Computed values

amorphous InGaZnO$_4$ generated with a cooling rate of 3 K/ps, Ga atom (bonded to 4 O; to 5 O without the defect; 2.05 Å from the defect) at an O vacancy holding one H (charge -1; as H on metal; the missing O was bonded to 2 Ga and 1 Zn; nearest metals Zn at 1.4 Å, Ga at 1.4 Å, Ga at 2.0 Å, Zn at 3.4 Å and Zn at 3.7 Å) | DFT-r2SCAN (remark: such values missed their lab check; a learned potential made the glass; it may ionize in a larger cell; metals trap two of the electrons, and in HSE06 such forms are almost never as stable as charge +1) | ⁷¹Ga quadrupolar coupling constant C_Q: -26.3 MHz | η (EFG): 0.48